{"compound": "Al0.1875Ga0.8125As0.4375P0.5625/GaAs heterojunction grown on In0.3125Al0.6875P(001)", "method": "HSE06 + SOC", "conduction-band offset (GaAs minus Al0.1875Ga0.8125As0.4375P0.5625) [eV]": -0.188, "valence-band offset (Al0.1875Ga0.8125As0.4375P0.5625 minus GaAs) [eV]": -0.373, "calculated E_g(Al0.1875Ga0.8125As0.4375P0.5625) [eV]": 1.924, "calculated E_g(GaAs) [eV]": 1.363}
{"compound": "SrSnO3/LaScO3 heterojunction grown on K0.5Na0.5Ta0.25Nb0.75O3(001)", "method": "a dielectric-dependent hybrid + SOC", "remark": "this method failed a lab check: barrier for electrons", "conduction-band offset (LaScO3 minus SrSnO3) [eV]": 2.474}
{"compound": "In0.5625Al0.4375As0.8125P0.1875/In0.9375Al0.0625P heterojunction grown on InP(110)", "method": "HSE06 + SOC", "conduction-band offset (In0.9375Al0.0625P minus In0.5625Al0.4375As0.8125P0.1875) [eV]": -0.141, "valence-band offset (In0.5625Al0.4375As0.8125P0.1875 minus In0.9375Al0.0625P) [eV]": 0.183, "calculated E_g(In0.5625Al0.4375As0.8125P0.1875) [eV]": 1.425, "calculated E_g(In0.9375Al0.0625P) [eV]": 1.468}
{"compound": "Zn0.375Cd0.625S/Si0.0625Ge0.9375 heterojunction grown on Ge(110)", "method": "HSE06 + SOC", "remark": "this method failed a lab check: barrier for electrons", "conduction-band offset (Si0.0625Ge0.9375 minus Zn0.375Cd0.625S) [eV]": 0.254}
{"compound": "β-In0.25Ga1.75O3/β-Al0.75Ga1.25O3 heterojunction grown on β-Ga2O3(−201)", "method": "a dielectric-dependent hybrid + SOC", "conduction-band offset (β-Al0.75Ga1.25O3 minus β-In0.25Ga1.75O3) [eV]": 0.618, "calculated E_g(β-In0.25Ga1.75O3) [eV]": 4.871, "calculated E_g(β-Al0.75Ga1.25O3) [eV]": 5.731}
{"compound": "AgNbO3/K0.5Ag0.5Nb0.5Sb0.5O3 heterojunction grown on SrTiO3(001)", "method": "a dielectric-dependent hybrid + SOC", "remark": "this method failed a lab check: barrier for electrons", "conduction-band offset (K0.5Ag0.5Nb0.5Sb0.5O3 minus AgNbO3) [eV]": 1.072}
{"compound": "InAs0.8125P0.1875/InAs on InAs(001)", "method": "HSE06 + SOC", "conduction-band offset (InAs minus InAs0.8125P0.1875) [eV]": -0.083, "valence-band offset (InAs0.8125P0.1875 minus InAs) [eV]": -0.046, "calculated E_g(InAs0.8125P0.1875) [eV]": 0.429, "calculated E_g(InAs) [eV]": 0.300}
{"compound": "Si0.25Ge0.71875Sn0.03125/Si0.0625Ge0.9375 heterojunction grown on Ge(001)", "method": "HSE06 + SOC", "conduction-band offset (Si0.0625Ge0.9375 minus Si0.25Ge0.71875Sn0.03125) [eV]": 0.032, "valence-band offset (Si0.25Ge0.71875Sn0.03125 minus Si0.0625Ge0.9375) [eV]": -0.080, "calculated E_g(Si0.25Ge0.71875Sn0.03125) [eV]": 0.809, "calculated E_g(Si0.0625Ge0.9375) [eV]": 0.760}
{"compound": "GaAs/AlAs0.875Sb0.125 heterojunction grown on GaAs(001)", "method": "HSE06 + SOC", "conduction-band offset (AlAs0.875Sb0.125 minus GaAs) [eV]": 0.031, "valence-band offset (GaAs minus AlAs0.875Sb0.125) [eV]": 0.289, "calculated E_g(GaAs) [eV]": 1.304, "calculated E_g(AlAs0.875Sb0.125) [eV]": 1.624}
{"compound": "In0.625Al0.375As/In0.875Ga0.125P heterojunction grown on InP(001)", "method": "HSE06 + SOC", "conduction-band offset (In0.875Ga0.125P minus In0.625Al0.375As) [eV]": -0.039, "valence-band offset (In0.625Al0.375As minus In0.875Ga0.125P) [eV]": 0.236, "calculated E_g(In0.625Al0.375As) [eV]": 1.149, "calculated E_g(In0.875Ga0.125P) [eV]": 1.345}
{"compound": "β-Al0.25Ga1.75O3/β-Al1.25In0.5Ga0.25O3 on β-Ga2O3(001)", "method": "a dielectric-dependent hybrid + SOC", "conduction-band offset (β-Al1.25In0.5Ga0.25O3 minus β-Al0.25Ga1.75O3) [eV]": 0.282, "calculated E_g(β-Al0.25Ga1.75O3) [eV]": 5.231, "calculated E_g(β-Al1.25In0.5Ga0.25O3) [eV]": 5.597}
{"compound": "In0.8125Al0.1875As/GaAs0.4375Sb0.5625 heterojunction grown on InP(001)", "method": "HSE06 + SOC", "conduction-band offset (GaAs0.4375Sb0.5625 minus In0.8125Al0.1875As) [eV]": 0.416, "valence-band offset (In0.8125Al0.1875As minus GaAs0.4375Sb0.5625) [eV]": -0.475, "calculated E_g(In0.8125Al0.1875As) [eV]": 0.751, "calculated E_g(GaAs0.4375Sb0.5625) [eV]": 0.693}
{"compound": "GaP0.125Sb0.875/AlAs0.3125Sb0.6875 heterojunction grown on InP(110)", "method": "HSE06 + SOC", "conduction-band offset (AlAs0.3125Sb0.6875 minus GaP0.125Sb0.875) [eV]": 0.005, "valence-band offset (GaP0.125Sb0.875 minus AlAs0.3125Sb0.6875) [eV]": 0.546, "calculated E_g(GaP0.125Sb0.875) [eV]": 0.630, "calculated E_g(AlAs0.3125Sb0.6875) [eV]": 1.180}
{"compound": "In0.625Al0.25Ga0.125As/InP heterojunction grown on InP(001)", "method": "HSE06 + SOC", "conduction-band offset (InP minus In0.625Al0.25Ga0.125As) [eV]": 0.116, "valence-band offset (In0.625Al0.25Ga0.125As minus InP) [eV]": 0.344, "calculated E_g(In0.625Al0.25Ga0.125As) [eV]": 0.924, "calculated E_g(InP) [eV]": 1.384}
{"compound": "Al0.375Ga0.625As/Al0.9375Ga0.0625As heterojunction grown on Al0.375Ga0.625As(001)", "method": "HSE06 + SOC", "conduction-band offset (Al0.9375Ga0.0625As minus Al0.375Ga0.625As) [eV]": -0.158, "valence-band offset (Al0.375Ga0.625As minus Al0.9375Ga0.0625As) [eV]": 0.327, "calculated E_g(Al0.375Ga0.625As) [eV]": 1.807, "calculated E_g(Al0.9375Ga0.0625As) [eV]": 1.976}
{"compound": "AgTa0.75Nb0.25O3/KTaO3 heterojunction grown on K0.5Na0.5Nb0.5Sb0.5O3(001)", "method": "a dielectric-dependent hybrid + SOC", "remark": "this method failed a lab check: barrier for electrons", "conduction-band offset (KTaO3 minus AgTa0.75Nb0.25O3) [eV]": 0.129}